rev-vdW-DF2 with HSE06 band edges predicts that substitutional Sr on the Sn site (SrSn) in tetragonal SnO (with the pure elements as reservoirs) (remark: an unsure finite-size correction; not checked against measurements) has a formation energy with Fermi level in mid gap of -2.70 eV and a most stable charge with Fermi level in mid gap of 0.00 e. one-shot HSE06 on r²SCAN+rVV10 orbitals and geometries predicts that a free-standing (010) film of 6 cation layers cut from antipolar orthorhombic (Pbca) ZrO2 (indexed on a 10.1 × 5.3 × 5.1 Å cell, with 2 H2O taken up on each face per 51 Å² cell) (remark: not checked against measurements; sensitive to the arrangement of H; the k-mesh can miss a band edge) has an electron affinity (from the bulk band edge, mean of both faces) of 2.40 eV. r2SCAN meta-GGA predicts that a free-standing 1.23 nm thick (100) film of Ag in Fm-3m (6 atomic layers) has a density of states at the Fermi level of 0.245 states/(eV atom). r²SCAN with HSE06 band edges gives substitutional Si on the O site (SiO) in alpha-Ga2O3 (remark: a further charge may be stable) a highest stable charge of 6 e. transition-state theory on HSE06-D3(BJ)//r²SCAN+rVV10 predicts that the reaction MoF6 → MoF5* + F* at a full inhibitor layer of butylphosphonic acid (bound by BuPO3H2 + OH* → PC4H10O3* + H2O; 3.4 per nm²), less one molecule per cell, on non-crystalline SiO2 with 4.1 surface OH groups per square nanometer (1.45 nm² cell, gas at 10 Pa) (remark: not checked against measurements; an unconfirmed saddle; one patch of a glass that a learned potential made; the slab has a lower form; with estimated vibrations) has a log10 of the rate constant of the reaction from the adsorbed state in s⁻¹ (400 °C) of 0.4. r²SCAN+rVV10 gives m-ZrO2 (P21/c) with 12.5 cat.% Ge clustered on adjacent cation sites (stress-free, Zr28Ge4O64 cell) (remark: the monoclinic phase is strongly distorted) a monoclinic angle of 97.9 degrees and a volume per cation site of 34.43 Å³. rev-vdW-DF2 predicts that trifluoroacetylacetone (enol) adsorbed on bare Rh(111) (coverage 1.01 per nm², intact) has a shortest bond from adsorbate C to surface Rh of 2.15 Å. ωB97X-D3(BJ) predicts that the gas-phase oxidative addition of H2 to Ru(CH2CHCHCH2)(CO)2 to form RuH2(CH2CHCHCH2)(CO)2 (remark: a species has a lower, rearranged form) has a Hirshfeld charge on the Ru in the product of 0.22 e. transition-state theory on HSE06-D3(BJ)//r²SCAN+rVV10 predicts that the reaction RuO4 → RuO4 (which only trades O with the surface, and is left with no bond to it) on OH-terminated a-WO3 (4.1 OH/nm²) as a model for tungsten native oxide (1.46 nm² cell, gas at 10 Pa) (remark: r2SCAN+rVV10 missed its lab check on sticking probabilities; a product has no bond to the surface, and might desorb; one patch of a glass that a learned potential made; the saddle covers only part of the step; the saddle may be that of another motion) has a log10 of the reverse rate constant in s⁻¹ (250 °C) of -0.8. HSE06 on r²SCAN geometries predicts that a Zn atom (bonded to 4 O; 3.78 Å from the defect) at interstitial H (charge -1; as H on metal; nearest metals Zn at 1.7 Å, In at 2.0 Å, Ga at 2.4 Å, Zn at 3.0 Å and Ga at 3.1 Å) in amorphous InGaZnO4 (cooled at 3 K/ps) (remark: such values missed their lab check; a learned potential made the glass; usually not the lowest form at this charge) has a quadrupole coupling C_Q of ⁶⁷Zn of 45.6 MHz. r²SCAN-D4//ωB97X-D3(BJ) gives gaseous CH2FI (name: fluoroiodomethane) (remark: this method's mean absolute error is over its lab check's limit) a vertical ionization energy of 9.71 eV. a collision-limit estimate on ωB97M(2)//PBE0-D3(BJ) gives the gas-phase reaction ZrF4(OMe2) → ZrF4 + Me2O (remark: not checked against measurements) a log10 of an upper bound on the high-pressure rate constant in s⁻¹ (200 °C) of 8.0, a log10 of an upper bound on the high-pressure rate constant in s⁻¹ (300 °C) of 9.6 and a log10 of an upper bound on the high-pressure rate constant in s⁻¹ (400 °C) of 10.8.